Calculated properties

* 3C-carborundum, phosphorus-vacancy pair (P(Si)–Va(Si)), energetically preferred configuration in each charge state: DD-r2SCAN (remark: not checked against measurements) relaxation volume (charge -1, Fermi level at the valence band top) 0.0 Å³, relaxation volume (charge -1, Fermi level at the conduction band bottom) 0.3 Å³, slope of the formation energy with tensile biaxial strain in the (001) plane (charge -1, Fermi level at the valence band top, minimum over orientations) -45 meV/%, slope of the formation energy with tensile biaxial strain in the (001) plane (charge -1, Fermi level at the valence band top, maximum over orientations) 23 meV/%, slope of the formation energy with tensile strain under uniaxial stress along [110] (charge -1, Fermi level at the valence band top, minimum over orientations) -61 meV/%, slope of the formation energy with tensile strain under uniaxial stress along [110] (charge -1, Fermi level at the valence band top, maximum over orientations) 26 meV/%
* quartz (silicon(IV) oxide) (P3₂21), tin-fluorine pair (Sn(Si)–Fᵢ), energetically preferred configuration in each charge state: r²SCAN (remark: not checked against measurements) relaxation volume (charge 0) 30.5 Å³
* α-aluminium oxide (R3̄c), chlorine-zirconium pair (Cl(O)–Zr(Al)), energetically preferred configuration in each charge state: DD-r2SCAN (remark: the pair may not be bound; not checked against measurements) relaxation volume (charge +2, Fermi level at the valence band top) 20.9 Å³, relaxation volume (charge +2, Fermi level at the conduction band bottom) 37.0 Å³, slope of the formation energy with tensile biaxial strain in the (001) plane (charge +2, Fermi level at the valence band top) -482 meV/%, slope of the formation energy with tensile strain under uniaxial stress along [100] (charge +2, Fermi level at the valence band top, minimum over orientations) -211 meV/%, slope of the formation energy with tensile strain under uniaxial stress along [100] (charge +2, Fermi level at the valence band top, maximum over orientations) -145 meV/%
* w-aluminium nitride, sulfur-zinc pair (S(N)–Zn(Al)), energetically preferred configuration in each charge state: DD-r2SCAN (remark: not checked against measurements) relaxation volume (charge +1, Fermi level at the valence band top) 15.4 Å³, relaxation volume (charge +1, Fermi level at the conduction band bottom) 22.4 Å³, slope of the formation energy with tensile biaxial strain in the (001) plane (charge +1, Fermi level at the valence band top) -267 meV/%, slope of the formation energy with tensile strain under uniaxial stress along [100] (charge +1, Fermi level at the valence band top, minimum over orientations) -107 meV/%, slope of the formation energy with tensile strain under uniaxial stress along [100] (charge +1, Fermi level at the valence band top, maximum over orientations) -89 meV/%
* monoclinic zirconium oxide, carbon-titanium pair (C(O)–Ti(Zr)), energetically preferred configuration in each charge state: DD-r2SCAN (remark: not checked against measurements) relaxation volume (charge -2, Fermi level at the valence band top) 4.9 Å³, relaxation volume (charge -2, Fermi level at the conduction band bottom) 4.3 Å³, slope of the formation energy with tensile biaxial strain in the (001) plane (charge -2, Fermi level at the valence band top) -59 meV/%, slope of the formation energy with tensile strain under uniaxial stress along [100] (charge -2, Fermi level at the valence band top) -106 meV/%
* HfZrO4 (Pc), W on Hf's site next to a vacancy of O, an ordered alloy, in its lowest form at each charge: DD-r2SCAN (remark: not checked against measurements) relaxation volume (charge +4, Fermi level at the valence band top) 0.4 Å³, relaxation volume (charge +4, Fermi level at the conduction band bottom) 9.0 Å³, slope of the formation energy with tensile biaxial strain in the (001) plane (charge +4, Fermi level at the valence band top) -104 meV/%, slope of the formation energy with tensile strain under uniaxial stress along [100] (charge +4, Fermi level at the valence band top) -109 meV/%
* tetragonal germanium oxide, technetium dopant on a germanium site (Tc(Ge)), energetically preferred configuration in each charge state: HSE06 (remark: not checked against measurements) relaxation volume (charge 0) 5.6 Å³
* ferroelectric orthorhombic hafnium dioxide, strontium-strontium pair (Sr(Hf)–Sr(Hf)), energetically preferred configuration in each charge state: r²SCAN (remark: not checked against measurements) relaxation volume (charge -2, Fermi level at the valence band top) 29.8 Å³, relaxation volume (charge -2, Fermi level at the conduction band bottom) 26.2 Å³, slope of the formation energy with tensile biaxial strain in the (001) plane (charge -2, Fermi level at the valence band top) -505 meV/%, slope of the formation energy with tensile strain under uniaxial stress along [100] (charge -2, Fermi level at the valence band top) -74 meV/%
* wurtzite GaN (P63mc), Mg on Ga's site next to Mg on Ga's site, in its lowest form at each charge: HSEsol (remark: not checked against measurements) relaxation volume (charge -1, Fermi level at the valence band top) 6.7 Å³, relaxation volume (charge -1, Fermi level at the conduction band bottom) 0.8 Å³, slope of the formation energy with tensile biaxial strain in the (001) plane (charge -1, Fermi level at the valence band top) -160 meV/%, slope of the formation energy with tensile strain under uniaxial stress along [100] (charge -1, Fermi level at the valence band top, minimum over orientations) -58 meV/%, slope of the formation energy with tensile strain under uniaxial stress along [100] (charge -1, Fermi level at the valence band top, maximum over orientations) -51 meV/%
* diamond-cubic Ge (Fd-3m), As on Ge's site next to a vacancy of Ge, in its lowest form at each charge: HSE06 relaxation volume (charge 0) -16.9 Å³, slope of the formation energy with tensile biaxial strain in the (001) plane (charge 0, minimum over orientations) 65 meV/%, slope of the formation energy with tensile biaxial strain in the (001) plane (charge 0, maximum over orientations) 168 meV/%, slope of the formation energy with tensile strain under uniaxial stress along [110] (charge 0, minimum over orientations) -1 meV/%, slope of the formation energy with tensile strain under uniaxial stress along [110] (charge 0, maximum over orientations) 165 meV/%
* hexagonal La2O3 (P-3m1), Al on La's site next to Si on La's site, in its lowest form at each charge: r²SCAN (remark: depends on the cell's size; not checked against measurements) relaxation volume (charge -1, Fermi level at the valence band top) 1.4 Å³, relaxation volume (charge -1, Fermi level at the conduction band bottom) 1.1 Å³, slope of the formation energy with tensile biaxial strain in the (001) plane (charge -1, Fermi level at the valence band top) 126 meV/%, slope of the formation energy with tensile strain under uniaxial stress along [100] (charge -1, Fermi level at the valence band top, minimum over orientations) 9 meV/%, slope of the formation energy with tensile strain under uniaxial stress along [100] (charge -1, Fermi level at the valence band top, maximum over orientations) 53 meV/%
* zinc-blende gallium monoarsenide (F4̄3m), oxygen-tin pair (O(As)–Sn(Ga)), energetically preferred configuration in each charge state: r²SCAN relaxation volume (charge 0) -10.3 Å³, slope of the formation energy with tensile biaxial strain in the (001) plane (charge 0) 54 meV/%, slope of the formation energy with tensile strain under uniaxial stress along [110] (charge 0, minimum over orientations) -25 meV/%, slope of the formation energy with tensile strain under uniaxial stress along [110] (charge 0, maximum over orientations) 77 meV/%